When the Si_Ga-C_As associate in zinc-blende gallium arsenide is calculated with r2SCAN meta-GGA, the minimum computed energy of the pair at 4.7 Å relative to the pair at its shortest separation (total charge 0) is 0.17 eV.
We ran r2SCAN meta-GGA on Ca on Al's site next to Zr on Al's site in wurtzite AlN (space group P63mc) and found that its minimum computed energy of the pair at 4.37 Å relative to the pair at its shortest separation (total charge 0) is 0.20 eV.